Computed values

Au4InGa2 (R-3m), (10-11) surface, 3.6 Å film by r²SCAN -> density of states N(E) averaged over approximately EF ± 0.2 eV 0.310 states/eV per atom
CaIrCoSi2 (I-4m2), (100) facet, film thickness 5.9 Å by HSE -> density of states N(E) averaged over approximately EF ± 0.2 eV 0.496 states/eV per atom
Y2PdGa (Fm-3m), (110) facet, film thickness 7.4 Å by LDA -> density of states N(E) averaged over approximately EF ± 0.2 eV 0.787 states/eV per atom
Hf2Pt3 (I4/mmm) by r²SCAN+D3(BJ) -> density of states N(E) averaged over approximately EF ± 0.2 eV 0.423 states/eV per atom
NbRu2NiAl2 (Amm2), (010) facet, film thickness 6.3 Å by HSE -> density of states N(E) averaged over approximately EF ± 0.2 eV 0.464 states/eV per atom
TaCu5 (P4/mmm), (101) facet, film thickness 10.5 Å by r²SCAN -> density of states N(E) averaged over approximately EF ± 0.2 eV 0.437 states/eV per atom
VTa2NbC4 (R3m) by HISS -> density of states N(E) averaged over approximately EF ± 0.2 eV 0.304 states/eV per atom
AlB2-type yttrium disilicide, (10-11) facet, film thickness 15.7 Å by HISS -> density of states N(E) averaged over approximately EF ± 0.2 eV 0.438 states/eV per atom
TiNb2Mo3 (P4/mmm), (101) surface, 12.0 Å film by r²SCAN+SOC -> density of states N(E) averaged over approximately EF ± 0.2 eV 1.033 states/eV per atom
CsUAuTe3 (Cmcm), (110) facet, film thickness 8.4 Å by GGA-PBEsol -> density of states N(E) averaged over approximately EF ± 0.2 eV 1.042 states/eV per atom, spin polarization ratio near the Fermi energy 100 %, largest on-site spin moment 2.015 Bohr magnetons
Ba4InO (I41/a), (001) facet, film thickness 4.5 Å by r²SCAN+rVV10 -> density of states N(E) averaged over approximately EF ± 0.2 eV 0.613 states/eV per atom
VCuAl, (001) film, roughly 8 Å in thickness, outermost Cu sites occupied by Ag by GGA-PBEsol -> density of states N(E) averaged over approximately EF ± 0.2 eV 0.667 states/eV per atom
CaYCu2Ge2 (P-3m1), (11-20) facet, film thickness 8.4 Å by WC -> density of states N(E) averaged over approximately EF ± 0.2 eV 0.544 states/eV per atom
UV2O6 (P-31m) by GGA-PBEsol (remark: doubtful) -> density of states N(E) averaged over approximately EF ± 0.2 eV 0.850 states/eV per atom, spin polarization ratio near the Fermi energy 99.53 %
TaPd3 (P63/mmc), (10-10) surface, 14.2 Å film by r²SCAN+SOC -> density of states N(E) averaged over approximately EF ± 0.2 eV 0.554 states/eV per atom
EuZn2Sn2 (P4/nmm) by PBEsol+SOC -> density of states N(E) averaged over approximately EF ± 0.2 eV 0.544 states/eV per atom, largest on-site spin moment 6.559 Bohr magnetons, highest atom-resolved orbital moment mL in absolute value 0.223 Bohr magnetons
Ni4Zn (I4/m), (100) surface, 8.3 Å film by HSE -> density of states N(E) averaged over approximately EF ± 0.2 eV 0.182 states/eV per atom, spin polarization ratio near the Fermi energy -6.73 %, largest on-site spin moment 1.033 Bohr magnetons
Sn3Sb2As (I4/mmm) by SCAN+rVV10 -> density of states N(E) averaged over approximately EF ± 0.2 eV 0.436 states/eV per atom
Ti3W4 (R-3m), (0001) facet, film thickness 6.3 Å by BEEF-vdW -> density of states N(E) averaged over approximately EF ± 0.2 eV 1.439 states/eV per atom
FeNi6 (I4/mmm), (100) surface, 4.9 Å film by GGA-PBEsol -> density of states N(E) averaged over approximately EF ± 0.2 eV 1.777 states/eV per atom, spin polarization ratio near the Fermi energy -80.99 %, largest on-site spin moment 2.873 Bohr magnetons
CrIr (P4/mmm), (110) surface, 9.3 Å film by r²SCAN (remark: doubtful: the cells may be in different spin or electronic states, so their differences needn't come from the stated change) -> density of states N(E) averaged over approximately EF ± 0.2 eV 0.960 states/eV per atom
AuSnBi2 (Pmmn) by r²SCAN+SOC -> density of states N(E) averaged over approximately EF ± 0.2 eV 0.497 states/eV per atom
HfTi2Sb (Cmcm), (001) surface, 5.9 Å film by GGA-PBEsol -> density of states N(E) averaged over approximately EF ± 0.2 eV 1.621 states/eV per atom
ZnGa4Al5 (P2/m), (110) facet, film thickness 4.1 Å by HSE -> density of states N(E) averaged over approximately EF ± 0.2 eV 0.328 states/eV per atom
chromium diphosphide (C2/m) by HSE -> density of states N(E) averaged over approximately EF ± 0.2 eV 0.118 states/eV per atom
Zr3Co2Cu3 (P-62m), (10-10) facet, film thickness 17.0 Å by r²SCAN -> density of states N(E) averaged over approximately EF ± 0.2 eV 0.826 states/eV per atom
In2AlF6 (C2/m), (010) facet, film thickness 10.8 Å by HSE -> density of states N(E) averaged over approximately EF ± 0.2 eV 0.046 states/eV per atom
BaAuNiSn2 (P4/nmm) by LDA (remark: doubtful) -> density of states N(E) averaged over approximately EF ± 0.2 eV 0.531 states/eV per atom
Ni2TeSe3 (R-3m), sheet, 2L by optPBE-vdW -> density of states N(E) averaged over approximately EF ± 0.2 eV 0.559 states/eV per atom
TiNbNi2Zn2 (P-3m1) by HSE -> density of states N(E) averaged over approximately EF ± 0.2 eV 0.342 states/eV per atom
Ti3Rh2Pt2 (C2/m), (001) facet, film thickness 6.3 Å by r²SCAN -> density of states N(E) averaged over approximately EF ± 0.2 eV 0.704 states/eV per atom
Mg6InGa5 (C2/m), (010) facet, film thickness 19.3 Å by HSEsol -> density of states N(E) averaged over approximately EF ± 0.2 eV 0.357 states/eV per atom